DFT results

When an ordered monolayer of the phosphonic acid C11H26NO3P (R-PO(OH)2 → RPO3H* + ½ H2, R = 11-aminoundecyl) on bare RuAl(110) (3.99 molecules per nm², 1 per cell) is calculated with rev-vdW-DF2 (remark: not checked against measurements; r2SCAN+rVV10's magnetism here may be an artefact), the reaction energy per molecule (from the uncoated surface and the gas, negative if favourable) is -2.83 eV, the reaction energy per area (from the uncoated surface and the gas, negative if favourable) is -11.3 eV/nm² and the work function of the uncoated surface is 4.95 eV.

When an ordered monolayer of the thiol C10H5F17S (R-SH → RS* + ½ H2, R = 1H,1H,2H,2H-perfluorodecyl) on uncoated ZrN(100) substrate (molecular coverage 2.73 nm⁻², 2 per periodic cell) is calculated with optB88-vdW on rev-vdW-DF2 geometries (remark: not checked against measurements), the reaction energy per molecule (from the uncoated surface and the gas, negative if favourable) is -3.16 eV.

We ran r²SCAN+rVV10 on rev-vdW-DF2 geometries on an ordered monolayer of the sulfonic acid C6H6O3S (R-SO3H → RSO3* + H*, R = phenyl, H* on a surface anion) on clean monoclinic ZrO2(-111) (molecular coverage 2.25 nm⁻², 1 per periodic cell) (remark: not checked against measurements) and found that its reaction energy per molecule (from the uncoated surface and the gas, negative if favourable) is -3.66 eV.

When an ordered monolayer of the sulfonic acid C8H18O3S (R-SO3H → RSO3* + H*, R = octyl, H* on a surface anion) on adsorbate-free β-phase Ga2O3(010) (molecular coverage 2.91 nm⁻², 2 per periodic cell) is calculated with optB88-vdW on rev-vdW-DF2 geometries (remark: not checked against measurements; the uncoated surface has a lower, rebuilt form), the reaction energy per molecule (from the uncoated surface and the gas, negative if favourable) is -3.86 eV.